r²SCAN+D3(BJ) run on BeZnSe2 in Pmc21, (010) face, 6.6 Å thick layer finished: electron affinity = 2.9 eV
GGA-PBEsol run on Pb2CdSTe2 in P-3m1, (10-10) surface, 11.3 Å film finished: electron affinity = 4.3 eV
HSE run on CoI3 in C2/m, sheet, 1 layer finished: electron affinity = 4.2 eV
HSE run on orthorhombic BeSiN2 in Pna21, (010) surface, 11.5 Å film finished: electron affinity = 2.4 eV
rev-vdW-DF2 run on GeI2 in P-3m1, sheet, 4 layers finished: electron affinity = 4.0 eV
LDA run on In4GaAs4Sb in I-4m2, (100) face, 4.3 Å thick layer finished: electron affinity = 4.2 eV
r²SCAN run on Ba2SeTe in Pmmn, (100) face, 11.9 Å thick layer finished: electron affinity = 2.3 eV
HSE run on KNO2 in P21/c, (001) face, 6.7 Å thick layer finished: electron affinity = 1.5 eV
r²SCAN run on MgZn2N2 in P-3m1, (11-20) face, 6.6 Å thick layer finished: electron affinity = 3.6 eV
HSE run on SrAgBi in F-43m, (110) face, 10.0 Å thick layer finished: electron affinity = 3.3 eV
r²SCAN run on CsGaBiH in P3m1, (11-20) face, 11.3 Å thick layer finished: electron affinity = 2.2 eV
GGA-PBEsol run on HfTe2Cl2 in C2/m, (001) face, 12.9 Å thick layer finished: electron affinity = 4.7 eV
r²SCAN run on BiF3 in Cmcm, (001) surface, 10.9 Å film finished: electron affinity = 3.3 eV
TASK run on Mg2Cd2STe3 in Cm, (010) face, 6.7 Å thick layer finished: electron affinity = 2.5 eV
GGA-PBEsol run on RbGaPH in P3m1, (11-20) surface, 3.9 Å film finished: electron affinity = 1.5 eV
HSE run on Ca3InN3 in P63/m, (0001) surface, 10.0 Å film finished: electron affinity = 2.8 eV
GGA-PBEsol run on SrMg2O3 in Immm, (100) face, 6.7 Å thick layer finished: electron affinity = 2.2 eV
r²SCAN run on RbHS in R3m, (11-20) face, 10.3 Å thick layer finished: electron affinity = 1.3 eV
r²SCAN run on LiCaAs in Pnma, (001) face, 15.7 Å thick layer finished: electron affinity = 1.6 eV
HSE run on La2ZnCrO6 in R-3, (11-20) face, 8.3 Å thick layer finished: electron affinity = 4.2 eV
HSE run on Cr2O3 in Immm, (010) face, 3.9 Å thick layer (remark: not the ground state) finished: electron affinity = 3.0 eV; vs lab value: Cr2O3 (R-3c): electron affinity 3.93 eV
rev-vdW-DF2 run on avogadrite (KBF4) in Pnma, (100) face, 4.3 Å thick layer finished: electron affinity = 1.6 eV
GGA-PBEsol run on CuIrS2 in R-3m, (11-20) face, 7.1 Å thick layer finished: electron affinity = 4.9 eV
HISS run on In4AlN5 in Cm, (010) face, 3.4 Å thick layer (remark: doubtful: the cells may differ in a second way, such as a distortion that only some of them made, so their differences needn't come from the stated change) finished: electron affinity = 3.5 eV